Formula; Space group; Theory; E_mix (ref. Ag2HgSnSe2Te2 and Ag2HgSnS2Te2, both Fmm2) [meV/atom]
Ag2HgSnSeSTe2; Cm; GGA-PBEsol; -1.218